Computed values

With HSE06-D3(BJ) on r2SCAN+rVV10 geometries, we obtain for a parallel bilayer of SnS2 on H-MoTe2 midway between AbA BcA and AbA CaB stacking (stacking order: bottom → top, anions: uppercase, in-plane lattices: strained to match) (remark: not checked against measurements; sensitive to the layer spacing, which this method didn't relax) an energy relative to AbA BcA stacking of 45.76 meV per unit cell.